Computed values

compound	space group	system	theory	result
Au1 Mg3 Pt2	P4/mmm	(110) plane strained biaxially by +1.5%, remaining dimensions unchanged	HSE06 hybrid DFT	theoretical electronic band gap 0.00 eV
Ni1 Ru1 Ti1 W1	Pmmm	-	r2SCAN meta-GGA	atomic volume 13.8 Å^3/atom